First-principles data

* ZrSi2O6 (space group C2/c), (110) surface: band alignment (HSE06, as a correction to r2SCAN) (remark: about 1.3 eV less on a face of like energy) limiting barrier from InP by HSE06 at the most stable face 2.64 eV
* Sc2SnO5 (space group C2/c), (310) surface: band alignment (HSE06, as a correction to r2SCAN) (remark: about 0.4 eV less on a face of like energy) limiting barrier from InP by HSE06 at the most stable face 1.85 eV